G0W0@HSE06 gives Pt3Ba3F16 (space group P-1) a minimum direct G0W0 band gap (HSE06 starting point) of 5.56 eV and a G0W0 offset of the lowest direct gap above the band gap (HSE06 starting point) of 0.04 eV.

G0W0@HSE06 predicts that KCsH2 (space group R-3m) (start: HSE06) has a minimum direct G0W0 band gap (HSE06 starting point) of 5.38 eV and a G0W0 offset of the lowest direct gap above the band gap (HSE06 starting point) of 0.08 eV.

G0W0@HSE06 predicts that Bi2Ba4O (space group I4/mmm) has a minimum direct G0W0 band gap (HSE06 starting point) of 1.52 eV and a G0W0 offset of the lowest direct gap above the band gap (HSE06 starting point) of 0.00 eV.

G0W0@HSE06 predicts that CaAs (space group P-62m) (start: HSE06) has a minimum direct G0W0 band gap (HSE06 starting point) of 1.94 eV and a G0W0 offset of the lowest direct gap above the band gap (HSE06 starting point) of 1.14 eV.

Measurements on MgSe (zinc blende, F-43m) find a band gap of 4.05 eV (300 K). G0W0@HSE06 predicts that MgSe (space group P42/mnm) has a minimum direct G0W0 band gap (HSE06 starting point) of 4.78 eV and a G0W0 offset of the lowest direct gap above the band gap (HSE06 starting point) of 0.00 eV.

G0W0@HSE06 predicts that Ba2InSbO6 (space group Fm-3m) has a minimum direct G0W0 band gap (HSE06 starting point) of 3.69 eV and a G0W0 offset of the lowest direct gap above the band gap (HSE06 starting point) of 0.00 eV.

G0W0@HSE06 gives ScZnCsS3 (space group Cmcm) (start: HSE06) a minimum direct G0W0 band gap (HSE06 starting point) of 4.14 eV and a G0W0 offset of the lowest direct gap above the band gap (HSE06 starting point) of 0.06 eV.

G0W0@HSE06 gives Th2IBrCl6 (space group C2) (start: HSE06) a minimum direct G0W0 band gap (HSE06 starting point) of 5.80 eV and a G0W0 offset of the lowest direct gap above the band gap (HSE06 starting point) of 0.20 eV.

G0W0@HSE06 gives Tl2TeBr2Cl4 (space group I4/m) a minimum direct G0W0 band gap (HSE06 starting point) of 4.11 eV and a G0W0 offset of the lowest direct gap above the band gap (HSE06 starting point) of 0.34 eV.

G0W0@HSE06 predicts that MgBa2H6 (space group P-3m1) has a minimum direct G0W0 band gap (HSE06 starting point) of 5.20 eV and a G0W0 offset of the lowest direct gap above the band gap (HSE06 starting point) of 0.09 eV.

G0W0@HSE06 predicts that TaCl4 (space group C2/m) has a minimum direct G0W0 band gap (HSE06 starting point) of 3.27 eV and a G0W0 offset of the lowest direct gap above the band gap (HSE06 starting point) of 0.01 eV.

G0W0@HSE06 predicts that half-Heusler CdLiSb (start: HSE06) has a minimum direct G0W0 band gap (HSE06 starting point) of 1.15 eV and a G0W0 offset of the lowest direct gap above the band gap (HSE06 starting point) of 0.00 eV.